We ran r2SCAN+rVV10 on the reaction Si-CH3 + NH3 → Si-NH2 + CH4 of one molecule with one Si-CH3 bond in organosilicate glass (SiCOH) with one methyl group to each Si (modelled as Si22C22O33H66) (at one 1.84 Å bond picked for a low product, with the attacked Si bonded to 3 O and 1 C, and the leaving C to 3 H and 1 Si at angles of 110°, 112° and 112° to the bond, in the product) (remark: the glass is a bond-switching model) and found that its Bader charge of the attacked Si is 3.22 e and its Bader charge of the molecule's N is -1.65 e.
We ran r2SCAN+rVV10 on the reaction Si-O + H2 → Si-H + H-O of one molecule with one Si-O bond in amorphous carbon-doped silicon oxide (SiCOH) with a methyl/Si molar ratio of two thirds (represented by Si$_{27}$C$_{18}$O$_{45}$H$_{54}$) (transition state of attack on Si bonded to 3 O and 1 C at one representative 1.64 Å bond, displacing O bonded to 2 Si at 134° to that bond) (remark: the glass is a bond-switching model) and found that its Bader charge of the attacked Si is 3.07 e, its Bader charge of the leaving O is -1.52 e, its Bader charge of the molecule's attacking H is -0.63 e and its Bader charge of the transferred H is 0.57 e.
When the reaction Si-N + HBr → Si-Br + H-N of one molecule with one Si-N bond in hydrogenated amorphous silicon carbonitride (SiCN:H) with 39% H (modelled as Si36N22C28H54) (at one 1.79 Å bond picked for a low product, with the attacked Si bonded to 4 N, and the leaving N to 3 Si at angles of 112° and 127° to the bond, with the molecule beside it, before it reacts) is calculated with r2SCAN+rVV10 (remark: the glass is a bond-switching model), the Bader charge of the attacked Si is 3.09 e, the Bader charge of the leaving N is -2.32 e, the Bader charge of the molecule's Br is -0.13 e and the Bader charge of the transferred H is 0.14 e.
We ran r2SCAN+rVV10 on the reaction Si-O + NH3 → Si-NH2 + H-O of one molecule with one Si-O bond in amorphous SiOCN with 11% H (modelled as Si40O40N18C10H14) (at one 1.63 Å bond picked as typical, with the attacked Si bonded to 1 O, 2 N and 1 C, and the leaving O to 2 Si at an angle of 114° to the bond, with the molecule beside it, before it reacts) (remark: the glass is a bond-switching model) and found that its Bader charge of the attacked Si is 3.05 e, its Bader charge of the leaving O is -1.63 e, its Bader charge of the molecule's N is -1.23 e and its Bader charge of the transferred H is 0.42 e.
When the reaction Si-Si + H2 → Si-H + H-Si of one molecule with one Si-Si bond in hydrogenated amorphous silicon carbide (SiC:H) with 42% H (modelled as Si40C44H60) (at one 2.49 Å bond picked for a low product, with the attacked Si bonded to 3 C and 1 Si, and the leaving Si to 1 H, 2 C and 1 Si at angles of 96°, 107° and 119° to the bond, at the transition state) is calculated with r2SCAN+rVV10 (remark: the glass is a bond-switching model; other bonds change too), the Bader charge of the attacked Si is 2.56 e, the Bader charge of the leaving Si is 2.17 e, the Bader charge of the molecule's attacking H is -0.37 e and the Bader charge of the transferred H is -0.38 e.
We ran r2SCAN+rVV10 on the reaction Si-O + H2O → Si-OH + H-O of one molecule with one Si-O bond in normal-density amorphous SiO$_{2}$ generated by bond switching (at the TS for cleavage of one typical Si–O bond (length 1.6 Å, Si–O–Si angle 156°, Si center bound to 4 O, departing O to 2 Si)) (remark: the glass is a bond-switching model) and found that its Bader charge of the attacked Si is 3.25 e, its Bader charge of the leaving O is -1.52 e, its Bader charge of the molecule's O is -1.39 e and its Bader charge of the transferred H is 0.66 e.
We ran r2SCAN+rVV10 on the reaction Si-O + HF → Si-F + H-O of one molecule with one Si-O bond in amorphous phase of Si$_{2}$N$_{2}$O (TS structure, for one Si–O bond (1.63 Å, Si–O–Si angle 122°) chosen for a low-lying TS, with 3 O and 1 N around the attacked Si and 2 Si around the leaving O) (remark: a learned potential made the glass; the attacked bond doesn't fully break) and found that its Bader charge of the attacked Si is 3.21 e, its Bader charge of the leaving O is -1.58 e, its Bader charge of the molecule's F is -0.80 e and its Bader charge of the transferred H is 0.71 e.
We ran r2SCAN+rVV10 on the reaction Si-O + NH3 → Si-NH2 + H-O of one molecule with one Si-O bond in Si$_{30}$C$_{10}$O$_{55}$H$_{30}$ model of organosilicate glass (SiCOH) with a methyl-to-silicon ratio of 1:3 (in the pre-reactive complex for attack at Si in 4-fold O coordination, at a typical 1.62 Å bond to a leaving O that links 2 Si at an angle of 137°) (remark: the glass is a bond-switching model) and found that its Bader charge of the attacked Si is 3.27 e, its Bader charge of the leaving O is -1.64 e, its Bader charge of the molecule's N is -1.19 e and its Bader charge of the transferred H is 0.39 e.
When the reaction Si-O + NH3 → Si-NH2 + H-O of one molecule with one Si-O bond in amorphous SiOₓ with x = 1.75 (modelled as Si40O70) (at one 1.63 Å bond picked as typical, with the attacked Si bonded to 3 O and 1 Si, and the leaving O to 2 Si at an angle of 147° to the bond, at the transition state) is calculated with r2SCAN+rVV10 (remark: the glass is a bond-switching model; the attacked bond doesn't fully break), the Bader charge of the attacked Si is 2.44 e, the Bader charge of the leaving O is -1.50 e, the Bader charge of the molecule's N is -1.56 e and the Bader charge of the transferred H is 0.59 e.
We ran r2SCAN+rVV10 on the reaction Si-O + HF → Si-F + H-O of one molecule with one Si-O bond in fluorosilicate glass (SiOF) with 7% F (modelled as Si36F8O68) (at one 1.62 Å bond picked for a low transition state, with the attacked Si bonded to 1 F and 3 O, and the leaving O to 2 Si at an angle of 122° to the bond, at the transition state) (remark: the glass is a bond-switching model; the attacked bond doesn't fully break) and found that its Bader charge of the attacked Si is 3.28 e, its Bader charge of the leaving O is -1.56 e, its Bader charge of the molecule's F is -0.79 e and its Bader charge of the transferred H is 0.69 e.
When the reaction Si-H + HF → Si-F + H2 of one molecule with one Si-H bond in hydrogenated amorphous silicon carbonitride (a-SiCN:H, 21 at.% H, Si$_{46}$N$_{32}$C$_{26}$H$_{28}$ cell) (at one 1.49 Å bond picked as typical, with the attacked Si bonded to H at 1.49, N at 1.81, C at 1.94 and C at 2.13 Å, and the leaving H to 1 Si, at the transition state) is calculated with r2SCAN+rVV10 (remark: the glass is a bond-switching model), the Bader charge of the attacked Si is 2.63 e, the Bader charge of the leaving H is -0.48 e, the Bader charge of the molecule's F is -0.76 e and the Bader charge of the transferred H is 0.43 e.
When the reaction Si-O + NH3 → Si-NH2 + H-O of one molecule with one Si-O bond in amorphous silicon oxycarbide with 9% C and no H (modelled as Si42C10O64) (at one 1.67 Å bond picked for a low transition state, with the attacked Si bonded to 4 O, and the leaving O to 2 Si at an angle of 158° to the bond, with the molecule beside it, before it reacts) is calculated with r2SCAN+rVV10 (remark: the glass is a bond-switching model; other bonds change too), the Bader charge of the attacked Si is 3.26 e, the Bader charge of the leaving O is -1.64 e, the Bader charge of the molecule's N is -1.29 e and the Bader charge of the transferred H is 0.46 e.
When the reaction Si-OH + HF → Si-F + H2O of one molecule with one Si-OH bond in amorphous SiO2 with one OH group to six Si (modelled as Si36O75H6) (at one 1.62 Å bond picked for a low transition state, with the attacked Si bonded to 4 O, and the leaving O to 1 H and 1 Si at an angle of 118° to the bond, in the product) is calculated with r2SCAN+rVV10 (remark: the glass is a bond-switching model), the Bader charge of the attacked Si is 3.26 e and the Bader charge of the molecule's F is -0.85 e.
When the reaction Si-N + H2S → Si-SH + H-N of one molecule with one Si-N bond in hydrogenated amorphous silicon nitride (SiN:H) with 20% H (modelled as Si44N62H26) (at one 1.75 Å bond picked as typical, with the attacked Si bonded to 4 N, and the leaving N to 3 Si at angles of 112° and 124° to the bond, in the product) is calculated with r2SCAN+rVV10 (remark: the glass is a bond-switching model; other bonds change too; the attacked bond doesn't fully break), the Bader charge of the attacked Si is 3.01 e, the Bader charge of the leaving N is -1.97 e, the Bader charge of the molecule's S is -0.62 e and the Bader charge of the transferred H is 0.43 e.
We ran r2SCAN+rVV10 on the reaction Si-Si + HF → Si-F + H-Si of one molecule with one Si-Si bond in amorphous SiO_x (x = 1.5) in a supercell of composition Si$_{44}$O$_{66}$ (at one 2.34 Å bond picked as typical, with the attacked Si bonded to 2 O and 2 Si, and the leaving Si to 4 Si at angles of 96°, 97° and 104° to the bond, at the transition state) (remark: the glass is a bond-switching model; other bonds change too) and found that its Bader charge of the attacked Si is 1.88 e, its Bader charge of the leaving Si is 0.22 e, its Bader charge of the molecule's F is -0.76 e and its Bader charge of the transferred H is -0.57 e.